DFT results

crystal	symmetry	theory	result
indium gallium iridium oxide In$_{12}$Ga$_{4}$Ir$_{2}$O$_{15}$	Pnn2	DFT (r2SCAN)	m$_{h}$* (∥ b) 1.5 m₀; effective hole mass parallel to a 2.8 m₀; c-axis hole effective mass 5.7 m₀
GdScO2	R-3m	DFT (r2SCAN)	hole effective mass in the ab plane 0.85 m₀
BaSc2Si3O10	P21/m	DFT (r2SCAN)	effective hole mass along a direction 14° from the a axis 4.0 m₀; m$_{h}$* (∥ b) 7.2 m₀; hole effective mass m$_{h}$* at 14° from the (001) normal 12 m₀
cesium copper hafnium sulfide Cs$_{2}$Cu$_{2}$HfS$_{4}$	C2/m	DFT (r2SCAN)	m$_{h}$* (∥ b) 0.42 m₀; effective hole mass parallel to a 1.3 m₀
rubidium gallium uranium bromide RbGaUBr$_{6}$	P$\bar{3}$1c	r2SCAN+U	hole effective mass in the ab plane 3.5 m₀
NaMn$_{6}$P$_{7}$O$_{24}$	P2$_{1}$/m	r2SCAN+U	m$_{h}$* (8° from c) 1.9 m₀; valence-band hole effective mass at an angle of 8° to the reciprocal axis a* 7.9 m₀
BaYbI4	P2/m	r2SCAN+rVV10	m$_{h}$* (∥ b) 48 m₀
silver gold gallium fluoride Ag$_{2}$AuGaF$_{6}$	C2/m	DFT (r2SCAN)	m$_{h}$* at 10° from [10$\bar{1}$] 2.0 m₀; m$_{h}$* at 9° from [101] 4.4 m₀; m$_{h}$* (∥ b) 8.9 m₀
FeGeS	P21/c	DFT (r2SCAN)	m$_{h}$* (∥ b) 2.1 m₀; hole effective mass m$_{h}$* at 10° from the (001) normal 2.6 m₀; effective hole mass along a direction 10° from the a axis 6.2 m₀
PdBiSbO$_{6}$	P312	DFT (r2SCAN)	hole effective mass in the ab plane 3.7 m₀; c-axis hole effective mass 1.3 m₀
Cs2Tl3NpO6	C2/m	DFT (r2SCAN)	m$_{h}$* (∥ b) 0.81 m₀; m$_{h}$* (3° from c) 1.7 m₀; valence-band hole effective mass at an angle of 3° to the reciprocal axis a* 3.4 m₀
Ra3CoO5	I4/mcm	r2SCAN+U	hole effective mass in the ab plane 0.86 m₀
silver ruthenium chloride AgRuCl$_{4}$	P$\bar{1}$	r2SCAN+rVV10	effective hole mass along a direction 27° from the a axis 1.9 m₀; m$_{h}$* at 2° from [10$\bar{1}$] 2.2 m₀
BaAt$_{2}$·2H$_{2}$O	C2/c	DFT (r2SCAN)	c-axis hole effective mass 0.35 m₀; m$_{h}$* (∥ b) 2.2 m₀; hole effective mass along a* 23 m₀
yttrium manganese chromium oxide Y$_{2}$MnCrO$_{6}$	P2$_{1}$/c	r2SCAN+U	m$_{h}$* (∥ b) 1.8 m₀; c-axis hole effective mass 2.3 m₀
lithium cobalt gallium oxide Li$_{3}$CoGa$_{3}$O$_{8}$	R$\bar{3}$m	r2SCAN+U	hole effective mass in the ab plane 1.7 m₀; c-axis hole effective mass 5.7 m₀
lithium titanium chloride LiTi$_{2}$Cl$_{6}$	C2/m	r2SCAN+U+rVV10	m$_{h}$* (∥ b) 2.9 m₀; effective hole mass parallel to a 9.8 m₀
aluminum tin selenide Al$_{2}$SnSe$_{4}$	I4/m	r2SCAN+rVV10	hole effective mass in the ab plane 0.65 m₀; c-axis hole effective mass 3.3 m₀
Tl3PrY2Se6	C2/m	r2SCAN+rVV10	out-of-plane hole effective mass (⊥ ab) 0.18 m₀; effective hole mass parallel to a 0.42 m₀; m$_{h}$* (∥ b) 0.42 m₀
NaSr$_{2}$CmTi$_{4}$O$_{12}$	P$\bar{4}$2m	DFT (r2SCAN)	hole effective mass in the ab plane 4.5 m₀; c-axis hole effective mass 1.8 m₀
sodium erbium molybdenum oxide Na$_{5}$ErMo$_{4}$O$_{16}$	I4$_{1}$/a	DFT (r2SCAN)	hole effective mass in the ab plane 12 m₀; c-axis hole effective mass 14 m₀
lithium iron ruthenium oxide Li$_{4}$FeRuO$_{6}$	C2	r2SCAN+U	m$_{h}$* at 13° from [10$\bar{1}$] 3.6 m₀; m$_{h}$* at 13° from [101] 5.2 m₀; m$_{h}$* (∥ b) 24 m₀
C$_{6}$H$_{16}$Ag$_{2}$Cl$_{4}$N$_{2}$	P2$_{1}$/c	r2SCAN+rVV10	m$_{h}$* (∥ b) 2.5 m₀; c-axis hole effective mass 4.2 m₀
barium aluminum uranium oxide Ba$_{3}$Al$_{2}$UO$_{8}$	P$\bar{3}$m1	r2SCAN+U	hole effective mass in the ab plane 4.6 m₀
α-ScO(OH)	Pnma	DFT (r2SCAN)	effective hole mass parallel to a 1.9 m₀; m$_{h}$* (∥ b) 2.4 m₀; c-axis hole effective mass 3.0 m₀
K$_{3}$ScB$_{2}$O$_{6}$	P$\bar{3}$m1	DFT (r2SCAN)	hole effective mass in the ab plane 1.2 m₀
CrO$_{5}$As	P2$_{1}$/c	r2SCAN+U+rVV10	hole effective mass m$_{h}$* at 2° from the (001) normal 5.4 m₀; m$_{h}$* (∥ b) 5.6 m₀; effective hole mass along a direction 2° from the a axis 9.1 m₀
CsTlSO4	Cmcm	DFT (r2SCAN)	c-axis hole effective mass 0.86 m₀; m$_{h}$* (∥ b) 1.2 m₀; effective hole mass parallel to a 6.8 m₀
Nd2GdAuO6	P-1	DFT (r2SCAN)	hole effective mass at 21° from the normal to the ac plane 1.6 m₀; hole effective mass m$_{h}$* at 14° from the (001) normal 1.8 m₀; effective hole mass along a direction 15° from the a axis 3.7 m₀
thallium silver fluoride Tl$_{2}$Ag$_{5}$F$_{12}$	P$\bar{1}$	DFT (r2SCAN)	m$_{h}$* at 15° from [11$\bar{1}$] 17 m₀; m$_{h}$* at 26° from [1$\bar{1}$$\bar{1}$] 38 m₀
Ca3MgSi2O8	P21/c	DFT (r2SCAN)	effective hole mass parallel to a 4.0 m₀; m$_{h}$* (∥ b) 9.0 m₀; out-of-plane hole effective mass (⊥ ab) 42 m₀
Ag3Mn(PO4)2	P-1	r2SCAN+U	hole effective mass at 9° from the normal to the ac plane 2.1 m₀; effective hole mass along a direction 11° from the a axis 2.9 m₀; m$_{h}$* (2° from c) 9.2 m₀